Simulation summary

When HfPdGe in P2_1/m (r2SCAN-optimized geometry with lattice parameters b < a < c) is calculated with r2SCAN + Boltzmann transport with a constant mean free path (remark: this method missed its lab check; so anisotropic that a polycrystal's value can lie far from the mean), the apparent carrier density from the size of the mean Hall coefficient at 295 K is 0.629 ×10²² cm⁻³ and the Hall mobility at 295 K per nm of mean free path is 1.91 cm²/(V s).

We ran r2SCAN + SOC + Boltzmann transport with a constant mean free path on SrPd2Si2 in I4/mmm (r2SCAN lattice parameters and atomic positions) (remark: the same calculation in r2SCAN missed its lab check) and found that its apparent carrier density from the size of the mean Hall coefficient at 295 K is 17.0 ×10²² cm⁻³ and its Hall mobility at 295 K per nm of mean free path is 0.331 cm²/(V s).

We ran PBEsol + Boltzmann transport with a constant mean free path on CaPtSb in Pnma (r2SCAN-optimized geometry with lattice parameters b < a < c) (remark: the same calculation in r2SCAN missed its lab check; so anisotropic that a polycrystal's value can lie far from the mean) and found that its apparent carrier density from the size of the mean Hall coefficient at 295 K is 2.97 ×10²² cm⁻³ and its Hall mobility at 295 K per nm of mean free path is 1.09 cm²/(V s).

When 413 MAX phase AlTi4N3 (r2SCAN lattice parameters and atomic positions) is calculated with PBEsol + Boltzmann transport with a constant mean free path (remark: the same calculation in r2SCAN missed its lab check), the apparent carrier density from the size of the mean Hall coefficient at 295 K is 2.15 ×10²² cm⁻³ and the Hall mobility at 295 K per nm of mean free path is 0.518 cm²/(V s).

When AuTlSb in Pna2_1 (structure optimized with r2SCAN, axes chosen so that b > a > c) is calculated with LAK + Boltzmann transport with a constant mean free path (remark: the same calculation in r2SCAN missed its lab check; without dispersion, so weakly bound layers or chains may lie too far apart; so anisotropic that a polycrystal's value can lie far from the mean), the apparent carrier density from the size of the mean Hall coefficient at 295 K is 0.253 ×10²² cm⁻³ and the Hall mobility at 295 K per nm of mean free path is 3.26 cm²/(V s).

When Heusler ScNi2Sn in Fm-3m (r2SCAN lattice parameters and atomic positions) is calculated with r2SCAN + Boltzmann transport with a constant mean free path (remark: this method missed its lab check), the apparent carrier density from the size of the mean Hall coefficient at 295 K is 3.09 ×10²² cm⁻³ and the Hall mobility at 295 K per nm of mean free path is 1.55 cm²/(V s).

We ran HSE06 + Boltzmann transport with a constant mean free path on Bi2Ge3Te6 in R3m (r2SCAN structure) (remark: the same calculation in r2SCAN missed its lab check; without dispersion, so weakly bound layers or chains may lie too far apart; its Fermi surface is small, so slight doping could change this greatly; it has a gap, or nearly one, in some functional, so may be no metal; this method found a gap on its coarse mesh, which may be false) and found that its apparent carrier density from the size of the mean Hall coefficient at 295 K is 0.0110 ×10²² cm⁻³ and its Hall mobility at 295 K per nm of mean free path is 14.3 cm²/(V s).

We ran r2SCAN + Boltzmann transport with a constant mean free path on Sb in Pm-3m (r2SCAN structure) (remark: this method missed its lab check; without dispersion, so weakly bound layers or chains may lie too far apart; the lattice has imaginary phonons at 295 K in one or more functionals; the bands' parts of the mean Hall coefficient nearly cancel, so unequal scattering could change even its sign) and found that its apparent carrier density from the size of the mean Hall coefficient at 295 K is 32.1 ×10²² cm⁻³ and its Hall mobility at 295 K per nm of mean free path is 0.268 cm²/(V s).

We ran LAK + Boltzmann transport with a constant mean free path on Sr2Rh5B4 in Fmmm (r2SCAN structure, axes a < b < c) (remark: the same calculation in r2SCAN missed its lab check) and found that its apparent carrier density from the size of the mean Hall coefficient at 295 K is 1.30 ×10²² cm⁻³ and its Hall mobility at 295 K per nm of mean free path is 2.44 cm²/(V s).

When BaPdSi in P213 (r2SCAN structure) is calculated with LAK + Boltzmann transport with a constant mean free path (remark: the same calculation in r2SCAN missed its lab check), the apparent carrier density from the size of the mean Hall coefficient at 295 K is 0.414 ×10²² cm⁻³ and the Hall mobility at 295 K per nm of mean free path is 3.24 cm²/(V s).

When Zr2PdH2 in I4/mmm (r2SCAN lattice parameters and atomic positions) is calculated with HSE06 + Boltzmann transport with a constant mean free path (remark: the same calculation in r2SCAN missed its lab check), the apparent carrier density from the size of the mean Hall coefficient at 295 K is 8.97 ×10²² cm⁻³ and the Hall mobility at 295 K per nm of mean free path is 0.736 cm²/(V s).

When tetragonal Mo2B in I4/mcm (r2SCAN structure) is calculated with r2SCAN + Boltzmann transport with a constant mean free path (remark: this method missed its lab check; the lattice has imaginary phonons at 295 K in one or more functionals), the apparent carrier density from the size of the mean Hall coefficient at 295 K is 5.51 ×10²² cm⁻³ and the Hall mobility at 295 K per nm of mean free path is 1.47 cm²/(V s).

We ran r2SCAN + SOC + Boltzmann transport with a constant mean free path on Ba2BiSb2 in Immm (relaxed using the r2SCAN functional, a the shortest axis and c the longest) (remark: the same calculation in r2SCAN missed its lab check; without dispersion, so weakly bound layers or chains may lie too far apart; so anisotropic that a polycrystal's value can lie far from the mean) and found that its apparent carrier density from the size of the mean Hall coefficient at 295 K is 0.940 ×10²² cm⁻³ and its Hall mobility at 295 K per nm of mean free path is 2.14 cm²/(V s).

When YPtIn in P-62m (r2SCAN lattice parameters and atomic positions) is calculated with PBEsol + Boltzmann transport with a constant mean free path (remark: the same calculation in r2SCAN missed its lab check; so anisotropic that a polycrystal's value can lie far from the mean), the apparent carrier density from the size of the mean Hall coefficient at 295 K is 1.18 ×10²² cm⁻³ and the Hall mobility at 295 K per nm of mean free path is 3.47 cm²/(V s).

We ran LAK + Boltzmann transport with a constant mean free path on LiRh3 in Imm2 (r²SCAN geometry, a < c < b setting) (remark: the same calculation in r2SCAN missed its lab check; so anisotropic that a polycrystal's value can lie far from the mean) and found that its apparent carrier density from the size of the mean Hall coefficient at 295 K is 6.89 ×10²² cm⁻³ and its Hall mobility at 295 K per nm of mean free path is 1.40 cm²/(V s).

When Lu4Rh7Ge6 in Im-3m (r2SCAN lattice parameters and atomic positions) is calculated with PBEsol + Boltzmann transport with a constant mean free path (remark: the same calculation in r2SCAN missed its lab check; the mean Hall coefficient's sign depends on the scattering that is assumed), the apparent carrier density from the size of the mean Hall coefficient at 295 K is 1.22 ×10²² cm⁻³ and the Hall mobility at 295 K per nm of mean free path is 2.43 cm²/(V s).

When BaAu2In2 in Pnma (r2SCAN-optimized geometry with lattice parameters b < a < c) is calculated with LAK + Boltzmann transport with a constant mean free path (remark: the same calculation in r2SCAN missed its lab check; so anisotropic that a polycrystal's value can lie far from the mean), the apparent carrier density from the size of the mean Hall coefficient at 295 K is 1.99 ×10²² cm⁻³ and the Hall mobility at 295 K per nm of mean free path is 1.56 cm²/(V s).

We ran r2SCAN + SOC + Boltzmann transport with a constant mean free path on Ta4N5 in I4/m (r2SCAN lattice parameters and atomic positions) (remark: the same calculation in r2SCAN missed its lab check; so anisotropic that a polycrystal's value can lie far from the mean) and found that its apparent carrier density from the size of the mean Hall coefficient at 295 K is 0.999 ×10²² cm⁻³.

We ran HSE06 + Boltzmann transport with a constant mean free path on CaPdIn2 in Cmcm (r2SCAN structure, axes a < c < b) (remark: the same calculation in r2SCAN missed its lab check) and found that its apparent carrier density from the size of the mean Hall coefficient at 295 K is 6.79 ×10²² cm⁻³ and its Hall mobility at 295 K per nm of mean free path is 0.578 cm²/(V s).

We ran HSE06 + Boltzmann transport with a constant mean free path on BaPtCd2 in Cmcm (r²SCAN geometry, a < c < b setting) (remark: the same calculation in r2SCAN missed its lab check; so anisotropic that a polycrystal's value can lie far from the mean) and found that its apparent carrier density from the size of the mean Hall coefficient at 295 K is 4.00 ×10²² cm⁻³ and its Hall mobility at 295 K per nm of mean free path is 0.820 cm²/(V s).

We ran LAK + Boltzmann transport with a constant mean free path on Al8Mo3 in C2/m (r2SCAN structure, axes b < a < c) (remark: the same calculation in r2SCAN missed its lab check; its Fermi surface is small, so slight doping could change this greatly; it has a gap, or nearly one, in some functional, so may be no metal) and found that its apparent carrier density from the size of the mean Hall coefficient at 295 K is 0.0335 ×10²² cm⁻³ and its Hall mobility at 295 K per nm of mean free path is 3.79 cm²/(V s).

We ran r2SCAN + Boltzmann transport with a constant mean free path on CaNi2Ge2 in I4/mmm (r2SCAN structure) (remark: this method missed its lab check; the bands' parts of the mean Hall coefficient nearly cancel, so unequal scattering could change even its sign) and found that its apparent carrier density from the size of the mean Hall coefficient at 295 K is 14.1 ×10²² cm⁻³ and its Hall mobility at 295 K per nm of mean free path is 0.453 cm²/(V s).

When NaGe6As6 in C2/m (r2SCAN-relaxed structure, b < c < a) is calculated with r2SCAN + SOC + Boltzmann transport with a constant mean free path (remark: the same calculation in r2SCAN missed its lab check; so anisotropic that a polycrystal's value can lie far from the mean), the apparent carrier density from the size of the mean Hall coefficient at 295 K is 0.585 ×10²² cm⁻³ and the Hall mobility at 295 K per nm of mean free path is 2.86 cm²/(V s).

We ran r2SCAN + Boltzmann transport with a constant mean free path on CaCuIn2 in Cmcm (r²SCAN geometry, a < c < b setting) (remark: this method missed its lab check) and found that its apparent carrier density from the size of the mean Hall coefficient at 295 K is 7.01 ×10²² cm⁻³ and its Hall mobility at 295 K per nm of mean free path is 0.457 cm²/(V s).